DFT results

DFT (r2SCAN) run on CdGa2SiP4 in I-42m finished: V/N = 20.8 Å^3/atom
DFT (r2SCAN) run on InPb4Bi in Amm2 finished: volumetric mass density = 10.44 g/cm3, formation energy ΔEcp relative to the most competing phases = 71 meV per atom, cohesive energy = 2.62 eV atom⁻¹, N(EF) = 0.55 per eV per atom
r2SCAN+rVV10 run on Ca₂Ge₃Cl₂F₁₂ in P1 finished: volumetric mass density = 3.21 g/cm3, formation energy ΔEcp relative to the most competing phases = 45 meV per atom, cohesive energy = 4.49 eV atom⁻¹
BSE on r2SCAN run on MgAl3NOF12 in P1 finished: O K-edge XLD = 14.82 Mb, BSE core-exciton binding energy of the first O K-edge peak = 7.6 eV
hybrid DFT (HSE06) run on ordered Ga₀.₂Al₀.₈As in R3m finished: calculated minimum direct energy gap = 2.15 eV, calculated energy gap including spin-orbit interaction = 2.04 eV
DFT (PBEsol) run on MgCoGe in P4/nmm finished: ΔHf = -0.33 eV atom⁻¹
r2SCAN+rVV10 run on GaNbO₄(40-1) slab in C2/m finished: surface energy per unit area = 0.94 J/m2
HSE06+D3 run on LiTiO(AsO4) in C2/c finished: ΔHf = -2.23 eV atom⁻¹
DFT (r2SCAN) run on Ba₄Al₆O₁₃ in P6₃mc finished: calculated band-gap energy = 1.29 eV
Boltzmann equation in r2SCAN run on MnGe₇O₁₆ in Cmmm, temperature: 300 (remark: without scattering by spins) finished: isotropic average of the lattice thermal conductivity at 300 K at the r2SCAN level = 38.4 W/mK, lattice contribution to the thermal conductivity along the least conducting axis at 300 K, calculated by solving the BTE with the r²SCAN functional = 33.76 W/mK, ratio of maximum to minimum directional lattice thermal conductivity at 300 K from the Boltzmann transport equation with the r2SCAN functional = 1.36
DFT (r2SCAN) run on Co₂Ni₃As₂ in Ibam finished: net magnetization = 0.00 μ_B/atom
r2SCAN+rVV10 run on B8AsP in R3m finished: calculated minimum direct energy gap = 1.87 eV